We ran HSE on Coᵢ in cubic SrTiO₃ in #221 (Δμ_i = 0 for all elements, relative to the elemental phases) (remark: a lower state may be missing; an unsure finite-size correction; a hybrid suits this metal reservoir poorly; not checked against measurements) and found that its defect formation energy at the valence band maximum (q = +5) is -5.01 eV.